Computed values

## Al₄N₃As (space group Pmm2, orthorhombic), in the Ga₄N₃As lattice
rMS-RPBEl results
density of states within about 0.2 eV of the Fermi energy: 0.095 states/eV per atom

## Ta₂V₂CN (space group P3m1, trigonal), in the Ta₂Nb₂CN lattice
PBEsol results
density of states within about 0.2 eV of the Fermi energy: 0.548 states/eV per atom
polarization-averaged intraband plasma energy: 3.593 eV
Drude plasma frequency for light polarized in the basal plane: 3.566 eV
ω_p ∥ c: 3.647 eV
orientationally averaged ρλ figure of merit: 14.07 10⁻¹⁶ Ω m²
ab-plane ρ × λ: 13.47 10⁻¹⁶ Ω m²

## Ir₄Fe (space group R3̄m, rhombohedral)
r2SCAN results
V/N: 13.9 Å3/atom

## WPd₃Cu₂ (space group P4/mmm, tetragonal)
HSE06 results
density of states within about 0.2 eV of the Fermi energy: 0.402 states/eV per atom

## Ir₄Ga₃Ge (space group P4/mmm, tetragonal)
r2SCAN results
ΔH_f: -0.31 eV per atom

## TiTaSi (space group P4/nmm, tetragonal)
r2SCAN results
V/N: 16.5 Å3/atom

## CaAgRhH₆ (space group F4̄3m, cubic), -0.75% [001] uniaxial strain
vdW-DF2 results
calculated min. direct gap: 3.087 eV

## Sr3Ag2Mg2P4 (space group P-3m1), +1% biaxial strain in the (10-10) plane
HSE06 results
V/N: 23.7 Å3/atom